Calculated properties

Q: What does r2SCAN meta-GGA give for AuNb4Ta5 (P4/mmm, no. 123)?
A: The electrons per atom (filled shells, Ta 5d) is 3.9, the band centre from the Fermi level (filled shells, Ta 5d) is -1.78 eV, the electrons per atom (filled shells, Nb 4d) is 4.3, the band centre from the Fermi level (filled shells, Nb 4d) is -1.76 eV, the electrons per atom (filled shells, Au 5d) is 9.4 and the band centre from the Fermi level (filled shells, Au 5d) is -5.64 eV.

Q: What does r2SCAN+rVV10 give for CaZrSb (I4/mmm)?
A: The volume is 26.6 Å³ per atom.

Task: estimate the r2SCAN+U result for NpUSr2O6 (P21/c, no. 14).
Answer: other spins edge below the valence band top 2.82 eV and other spins edge above the conduction band bottom 0.59 eV

Task: estimate the r2SCAN meta-GGA result for Pt8Al (I4/mmm).
Answer: plasma frequency 6.16 eV, rms Fermi velocity 4.57 ×10⁵ m/s, resistivity times mean free path 6.75 ×10⁻¹⁶ Ω m², lowest plasma frequency 5.90 eV, highest plasma frequency 6.65 eV and resistivity times mean free path along best axis 6.03 ×10⁻¹⁶ Ω m²

Q: What does r2SCAN meta-GGA give for Zn5PtHf6 (Immm, no. 71)?
A: The plasma frequency is 2.54 eV, the rms Fermi velocity is 2.52 ×10⁵ m/s, the resistivity times mean free path is 20.7 ×10⁻¹⁶ Ω m², the lowest plasma frequency is 2.21 eV, the highest plasma frequency is 2.83 eV and the resistivity times mean free path along best axis is 17.9 ×10⁻¹⁶ Ω m².

Q: What does r2SCAN meta-GGA give for ordered Mg0.5Zn0.5TiPt2 (R-3m, no. 166)?
A: The mean interband ε2 from 800 to 2500 nm is 32.

Task: estimate the r2SCAN+rVV10 result for HoCsS2 (R-3m, no. 166) (remark: 4f levels left out).
Answer: gap slope with pressure -42.7 meV/GPa, computed gap slope with log volume 2.09 eV, computed least direct gap slope with log volume 1.59 eV and hydrostatic bulk modulus 48.9 GPa

Task: estimate the r2SCAN+rVV10 result for ZnSr2AsP (Cmc21, no. 36).
Answer: electron density of states mass 0.22 m_e, effective density of conduction states at 300 K 2.5e+18 per cm³, distance to the next conduction band 0.63 eV, hole mass 0.43 m_e, hole density of states mass 0.53 m_e and effective density of valence states at 300 K 9.7e+18 per cm³